{"formula": "layered hexagonal GaN co-doped with 8.33 cat% Mg and 8.33 cat% Zr, held flat", "case": "clamped to the wurtzite phase's (0001) plane at +2% biaxial strain, one quasi-random Ga40Mg4Zr4N48 cell", "xc": "r2SCAN+rVV10", "effective coordination number of Ga": 3.3, "mean bond length of Ga [Å]": 1.904, "effective coordination number of Mg": 3.9, "mean bond length of Mg [Å]": 2.043, "effective coordination number of Zr": 4.1, "mean bond length of Zr [Å]": 2.062}
{"formula": "wurtzite GaN with Ca on 4.17% of the cation sites and Ge on 4.17% of the cation sites", "case": "stress-free, one quasi-random Ga44Ca2Ge2N48 cell", "xc": "r2SCAN+rVV10", "effective coordination number of Ga": 4.0, "mean bond length of Ga [Å]": 1.946, "effective coordination number of Ca": 4.0, "mean bond length of Ca [Å]": 2.232, "effective coordination number of Ge": 4.0, "mean bond length of Ge [Å]": 1.879}
{"formula": "cubic zinc-blende GaN with 8.33% of the cations substituted by Li and 16.7% by Zr", "case": "stress-free, one quasi-random Ga36Zr8Li4N48 cell", "xc": "r2SCAN+rVV10", "effective coordination number of Ga": 3.9, "mean bond length of Ga [Å]": 1.951, "effective coordination number of Li": 3.7, "mean bond length of Li [Å]": 2.046, "effective coordination number of Zr": 3.9, "mean bond length of Zr [Å]": 2.057}
{"formula": "cubic zinc-blende GaN with 4.17% of the cations substituted by Li and 4.17% by Ta", "case": "stress-free, one quasi-random Ga44Li2Ta2N48 cell", "xc": "r2SCAN+rVV10", "effective coordination number of Ga": 3.9, "mean bond length of Ga [Å]": 1.944, "effective coordination number of Ta": 4.0, "mean bond length of Ta [Å]": 1.941, "effective coordination number of Li": 3.8, "mean bond length of Li [Å]": 2.009}
{"formula": "layered hexagonal GaN co-doped with 8.33 cat% Ca and 4.17 cat% Nb, held flat", "case": "stress-free, one quasi-random Ga42Ca4Nb2N48 cell", "xc": "r2SCAN+rVV10", "effective coordination number of Ga": 3.7, "mean bond length of Ga [Å]": 1.960, "effective coordination number of Ca": 4.7, "mean bond length of Ca [Å]": 2.273, "effective coordination number of Nb": 3.9, "mean bond length of Nb [Å]": 1.967}